At the HSE06@PBE level, rock-salt sodium chloride (Fm-3m) shows a calculated E_gap of 6.31 eV. In experiments on NaCl (Fm-3m), the band gap is 8.5 eV (NaCl type).
According to LAK, the (001) surface plane of guanajuatite (bismuth selenide) (d_slab = 22.9 Å) has an electron affinity (EA) of 4.23 eV.
According to PBE+D3(BJ), a nanosheet of PtPdAsI (R3m) (1-layer slab) has a DOS near E_F (about ±0.2 eV) of 0.433 states/eV per atom.
At the r2SCAN meta-GGA level, Al2GaAs3 (Cm) shows a lattice constant a of 13.31 Å, a unit-cell parameter b of 4.011 Å and a c-axis length of 11.34 Å.
According to DFT (PBEsol), Cu3Au-type Ni3Pt(111) (d_slab = 8.3 Å) has a mean nearest-neighbor separation of 2.505 Å, a vertical distance between the film's topmost and bottommost nuclei of 6.252 Å and a separation of the closest pair of atoms of 2.487 Å.
According to r2SCAN meta-GGA, MoVN2(10-10) (P-3m1) (d_slab = 7.2 Å) has a DOS near E_F (about ±0.2 eV) of 0.593 states/eV per atom.
At the DFT (PBEsol) level, the (110) surface of Li2AgIn (F-43m) (6.9 Å film) shows a mean nearest-neighbor separation of 2.708 Å, a vertical distance between the film's topmost and bottommost nuclei of 4.987 Å and a separation of the closest pair of atoms of 2.636 Å.
According to r2SCAN meta-GGA, ZnMgO2(110) (P4/mmm) (d_slab = 8.6 Å) (remark: doubtful: it includes the strain energy of another functional's geometry) has a γ_surf of 1.02 J/m^2.
According to DFT (PBE), a neutral vacancy on the Si sublattice (10-fold site) in NbTiSi4 (F222) (36-atom supercell, referenced to the pure elements) (remark: doubtful: it includes the strain energy of another functional's geometry) has an E_f of 2.27 eV.
At the DFT (PBE) level, a neutral H interstitial in rock-salt zirconium nitride (Fm-3m) (32 atoms per supercell) shows a DOS near E_F (about ±0.4 eV) of 0.303 states/eV per atom.
According to DFT (PBEsol), LaOBiTe2 (Cmme) has a lattice constant a of 5.999 Å, a unit-cell parameter b of 6.009 Å and a c-axis length of 15.79 Å.
According to MACE-MPA-0 (machine-learned potential), B3N2P(010) (Cm) (d_slab = 4.0 Å) (remark: doubtful) has a γ_surf of 1.77 J/m^2.